Simulation summary

At the ωB97M-V//ωB97X-D3(BJ) level, gaseous MgMe(NH2) (name: amido(methyl)magnesium) shows a ΔE for cation relaxation from the neutral equilibrium structure of -0.29 eV. According to scalar-relativistic LDA, a pair of neutral In atoms in vacuum (lowest-lying state found, classical elastic scattering, repulsive part of the interaction, vs. relative kinetic energy) (remark: not checked against measurements) has a diffusion cross-section Q⁽¹⁾ at E = 100 eV of 5.39 Å², a diffusion cross-section Q⁽¹⁾ at E = 300 eV of 3.54 Å², a diffusion cross-section Q⁽¹⁾ at E = 1000 eV of 1.98 Å² and a diffusion cross-section Q⁽¹⁾ at E = 3000 eV of 1.08 Å². At the HSE06 hybrid DFT level, a carbon–hydrogen defect pair (C_N–H_i) in β-silicon nitride (charge -1, spin 1/2, on the N site with 3 Si at a mean 1.74 Å, about Cs symmetry, nucleus: Si with 4 N at 1.71 to 1.73 Å, 3.11 Å from the atom with the most spin, mean of 2 alike) (remark: this charge is never the stable one; the isotropic part lacks core polarization) shows a ²⁹Si HFC Axx (principal value of smallest magnitude) of -85.8 MHz, a middle principal silicon-29 HFC value by magnitude of -86.2 MHz and a largest-magnitude principal value of the ²⁹Si hyperfine tensor of -97.9 MHz. According to r2SCAN+rVV10, the reaction Si-H* + MoO2Cl2 → Si-MoO2Cl* + HCl (with one of its O inserted into a bond of the surface) on H/Si(100)-(2×1) at one H per dimer atom (slab cell with a surface area of 1.18 nm²) (remark: this method missed its lab check on barriers; a spin crossing wasn't calculated; a structure isn't fully relaxed; other bonds change too; the saddle may be that of another motion) has a transition-state level, with the zero of energy at the separated reactants of 0.65 eV and a highest energy barrier from a minimum lying on the path itself of 1.21 eV.